Calculated properties

Within RPBE//rev-vdW-DF2, AlI3* → AlI2* + I* on θ-CuAl2(101) (Al/Cu-terminated) (remark: this method puts whole depositions too far uphill) is found to have an energy of reaction with all species adsorbed separately of -0.17 eV.